DFT results

one-shot HSE06 on r2SCAN+rVV10 orbitals and geometries gives a (100) slab in vacuum with 7 cation layers cleaved from bulk rock-salt MgO (space group Fm-3m) (3×3 cell, bare, doped with 1 Ca for Mg per 79 Å² cell, dopants in the middle layers) (remark: not checked against measurements) a solution energy (taking up rock-salt CaO and giving off rock-salt MgO) of 1.133 eV per Ca. r2SCAN on r2SCAN+rVV10 geometries predicts that a free-standing (001) film of 6 cation layers cut from polar orthorhombic (Pca21) HfO2 (polar axis c, 1×2 cell, with 2 × (OH⁻ added on the positive face and H⁺ added on the negative face), doped with 1 Ca for Hf and 1 O vacancy per 52 Å² cell, dopants in the middle layers) (remark: not checked against measurements) has a solution energy (taking up rock-salt CaO and giving off monoclinic HfO2) of -0.152 eV per Ca.